First-principles data

DyInI3Br [P21/c] by r²SCAN+rVV10 => volume 41 Å³ per atom
W2Mo2P3Te2 [R3m] by r²SCAN+D4 => volume 18 Å³ per atom
monoclinic VLu₃O₇ [C2/m, #12] by r2SCAN => volume 13 Å³ per atom
orthorhombic MoNCl [Pmmn, #59] by r2SCAN => volume 17 Å³ per atom
cubic GaLi₂Na [Fm-3m, #225] by r2SCAN => volume 19 Å³ per atom
trigonal Pt₃Os₉CaSr₂Sb₃₆ [P-3, #147] by r2SCAN => volume 24 Å³ per atom
rhombohedral AuMgLaBaO₆ [R3, #146] by r2SCAN => volume 13 Å³ per atom
orthorhombic Nb₂TiC₃ [Immm, #71] by r2SCAN => volume 11 Å³ per atom